First-principles data

InScSi₂O₇ (C2/m); DFT (PBEsol) (remark: doubtful); harmonic mean of the directional hole effective masses 2.724 m_0